RPBE//r2SCAN+rVV10 run on (111) surface of rhodium with one adatom, reaction Rh(HCOO)3* → Rh(HCOO)3(g) at the added Rh atom (originally bonded to 3 Rh), cell area 1.55 nm² (remark: not checked against measurements; a state may be metastable; its electronic state is in doubt; r2SCAN+rVV10's magnetism here may be an artefact) finished: desorption energy of the etch product = 1.16 eV
RPBE//r2SCAN+rVV10 run on (10-14) facet of NiCl2, reaction Ni(N2H4)* + 2 Cl* → Ni vacancy + NiCl2(N2H4)(g) at a top Ni atom (originally bonded to 5 Cl), cell area 1.44 nm² (remark: not checked against measurements) finished: desorption energy of the etch product = 1.25 eV
ωB97M-V//r2SCAN+rVV10 run on fluorinated m-HfO2(-111), F areal density 18.3 × 10¹⁴ cm⁻², reaction Hf(CO)* + 4 F* → Hf vacancy + HfF4(CO)(g) at a top Hf atom (originally bonded to already come out onto the surface, 6.3 Å from its site, and has 6 F), rebuilt surface, 1.31 nm² simulation cell (remark: not checked against measurements; a state may be metastable; the surface has many rebuilt forms, and lower ones may exist; the surface is metastable, as it has a lower form) finished: desorption energy of the etch product = 2.87 eV
rev-vdW-DF2//r2SCAN+rVV10 run on (001) facet of SnF4, reaction Sn(hfac)* + 3 F* → Sn vacancy + SnF3(hfac)(g) at a top Sn atom (originally bonded to 6 F), cell area 1.65 nm² (remark: not checked against measurements) finished: desorption energy of the etch product = 3.05 eV
HSE06-D3(BJ)//r2SCAN+rVV10 run on fluorinated m-ZrO2(-111), F areal density 18.0 × 10¹⁴ cm⁻², reaction ZrI2* + 2 F* → Zr vacancy + ZrF2I2(g) at a top Zr atom (originally bonded to already come out onto the surface, 6.4 Å from its site, and has 6 F), rebuilt surface, 1.33 nm² simulation cell (remark: not checked against measurements; a state may be metastable; the surface has many rebuilt forms, and lower ones may exist; the surface is metastable, as it has a lower form) finished: desorption energy of the etch product = 2.53 eV
r2SCAN+rVV10 run on β-ZrF4(100) surface, reaction Zr(C2H5)* + 3 F* → Zr vacancy + ZrF3(C2H5)(g) at a top Zr atom (originally bonded to 6 F), cell area 1.54 nm² (remark: not checked against measurements) finished: desorption energy of the etch product = 3.77 eV
ωB97M-V//r2SCAN+rVV10 run on α-AlF3(01-12) at its fivefold site, reaction Al(C2H5)2* + F* → Al vacancy + AlF(C2H5)2(g) at a top Al atom (originally bonded to 5 F), 1.92 nm² cell (remark: not checked against measurements) finished: desorption energy of the etch product = 2.87 eV
r2SCAN+rVV10 run on MgCl2(10-14), reaction Mg(C2H5)* + Cl* → Mg vacancy + MgCl(C2H5)(g) at a top Mg atom (originally bonded to 5 Cl), 1.56 nm² cell (remark: not checked against measurements) finished: desorption energy of the etch product = 2.88 eV
ωB97M-V//r2SCAN+rVV10 run on anatase TiO2(101) fluorinated to 10.3 F per nm², reaction Ti(acac)2* + 2 F* → Ti vacancy + TiF2(acac)2(g) at a top Ti atom (originally bonded to 4 O and 2 F), cell area 1.16 nm² (remark: not checked against measurements; crowded by its periodic images) finished: desorption energy of the etch product = 3.42 eV
ωB97M-V//r2SCAN+rVV10 run on (01-12) GaF3 with one additional GaF3 unit, reaction GaCl2* + F* → GaFCl2(g) at the added Ga atom (originally bonded to 6 F), cell area 2.01 nm² (remark: not checked against measurements) finished: desorption energy of the etch product = 2.50 eV
ωB97M-V//r2SCAN+rVV10 run on fluorinated α-Al2O3(0001), θ(F) = 15.3 nm⁻², reaction Al(acac)3* → Al vacancy + Al(acac)3(g) at a top Al atom (originally bonded to 3 O and 3 F), cell area 1.37 nm² (remark: not checked against measurements; a state may be metastable) finished: desorption energy of the etch product = 1.37 eV
RPBE//r2SCAN+rVV10 run on amorphous HfF4 (a-HfF4), reaction Hf(acac)4* → Hf vacancy + Hf(acac)4(g) at a top Hf atom (originally bonded to 6 F), cell area 1.39 nm² (remark: not checked against measurements; a state may be metastable; crowded by its periodic images; includes a rearrangement of the surface; one site of one small amorphous model) finished: desorption energy of the etch product = -0.98 eV
HSE06-D3(BJ)//r2SCAN+rVV10 run on CdF2(111), reaction Cd(hfac)2* → Cd vacancy + Cd(hfac)2(g) at a top Cd atom (originally bonded to 7 F), 1.50 nm² cell (remark: not checked against measurements) finished: desorption energy of the etch product = 3.17 eV
rev-vdW-DF2//r2SCAN+rVV10 run on (0001) surface of cobalt with one adatom, reaction Co(CO)4* → Co(CO)4(g) at the added Co atom (originally bonded to 3 Co), cell area 1.31 nm² (remark: not checked against measurements; a state may be metastable) finished: desorption energy of the etch product = 3.28 eV
ωB97M-V//r2SCAN+rVV10 run on (10-10) facet of LaCl3, reaction La(CO)* + 3 Cl* → La vacancy + LaCl3(CO)(g) at a top La atom (originally bonded to 8 Cl), cell area 1.96 nm² (remark: not checked against measurements) finished: desorption energy of the etch product = 5.46 eV
r2SCAN+rVV10 run on fluorine-terminated bixbyite-type In2O3(111) with a F surface density of 3.4 nm⁻², reaction InI* + 2 F* → In vacancy + InF2I(g) at a top In atom (originally bonded to 3 O and 3 F), cell area 1.78 nm² (remark: not checked against measurements) finished: desorption energy of the etch product = 6.22 eV
r2SCAN+rVV10 run on (110) ZnF2 with one additional ZnF2 unit, reaction Zn(hfac)2* → Zn(hfac)2(g) at the added Zn atom (originally bonded to 5 F), cell area 1.65 nm² (remark: not checked against measurements; a structure isn't fully relaxed) finished: desorption energy of the etch product = 2.77 eV
r2SCAN+rVV10 run on (100) facet of LiF, reaction LiH* → Li vacancy + LiH(g) at a top Li atom (originally bonded to 5 F), cell area 1.18 nm² (remark: not checked against measurements) finished: desorption energy of the etch product = 3.63 eV
HSE06-D3(BJ)//r2SCAN+rVV10 run on (10-14) facet of MnCl2, reaction Mn(hfac)* + Cl* → Mn vacancy + MnCl(hfac)(g) at a top Mn atom (originally bonded to 5 Cl), cell area 1.58 nm² (remark: not checked against measurements) finished: desorption energy of the etch product = 2.42 eV
RPBE//r2SCAN+rVV10 run on (100) facet of HfF4, reaction HfH2* + 2 F* → Hf vacancy + HfH2F2(g) at a top Hf atom (originally bonded to 6 F), cell area 1.52 nm² (remark: not checked against measurements) finished: desorption energy of the etch product = 1.16 eV
rev-vdW-DF2//r2SCAN+rVV10 run on unmodified (10-10) surface of B4-type (wurtzite) ZnO, reaction ZnCl2(THF)* + 2 H* (on O) → Zn vacancy holding 2 H + ZnCl2(THF)(g) at a top Zn atom (originally bonded to 3 O), cell area 1.34 nm² (remark: not checked against measurements; a state may be metastable) finished: desorption energy of the etch product = 2.72 eV
r2SCAN+rVV10 run on (0001) facet of LaF3, reaction LaI2* + F* → La vacancy + LaFI2(g) at a top La atom (originally bonded to 9 F), cell area 1.33 nm² (remark: not checked against measurements) finished: desorption energy of the etch product = 6.64 eV
r2SCAN+rVV10 run on δ-ZnCl2(100), reaction Zn(acac)2* → Zn vacancy + Zn(acac)2(g) at a top Zn atom (originally bonded to 4 Cl), 1.82 nm² cell (remark: not checked against measurements) finished: desorption energy of the etch product = 1.85 eV
rev-vdW-DF2//r2SCAN+rVV10 run on β-Ga2O3(010) slab with a fluorinated surface holding 11.6 F per nm², reaction Ga(DME)* + 3 F* → Ga vacancy + GaF3(DME)(g) (DME = 1,2-dimethoxyethane) at a top Ga atom (originally bonded to 3 F and 2 O), cell area 1.37 nm² (remark: not checked against measurements; the surface is metastable, as it has a lower form) finished: desorption energy of the etch product = 4.43 eV